Calculated properties

PBEsol ΔSCF on r2SCAN+rVV10 geometries gives a surface Hf atom (bonded to 5 O, F and H; 3.4 Å below the adsorbate-free surface's top heavy atom) beside intact adsorbed SiHMe3 on am-HfO₂ with a surface F concentration of 6.7 at./nm² (adsorption density 0.84 nm⁻²) (remark: its lab check passed, but had no case like this; one small patch, and a learned potential made the glass; the surface is metastable, as it has a lower form; less sure for a transition metal in a compound) a Hf 4f7/2 chemical shift referenced to the substrate's own Hf 4f7/2 line of 0.57 eV.